Computed values

SnSi5 (No. 119) / GFN1-xTB (tight binding) / V/N: 23.4 Å³/atom
GaAl4N5 (No. 71), -2.4% biaxial strain in the (001) plane / r2SCAN+D4 / V/N: 8.1 Å³/atom